formula & space group & functional & remark & result \\
\hline
monoclinic Cs$_{2}$PtC$_{2}$H$_{2}$ & C2/m & r2SCAN & - & ΔH$_{f}$ -0.21 eV atom⁻¹ \\
tetragonal AgCuZnSiTe$_{4}$(001) & I$\bar{4}$ & r2SCAN & may be polar & specific surface energy 0.82 J/m² \\
cubic Na$_{3}$Ge$_{3}$Mo$_{2}$O$_{12}$(110) & Ia$\bar{3}$d & r2SCAN & perhaps lowered by a distortion & specific surface energy 0.67 J/m² \\
V₂CePbO₈ & I4̄m2 & r2SCAN+U & - & net magnetic moment μ 0.00 μB/atom \\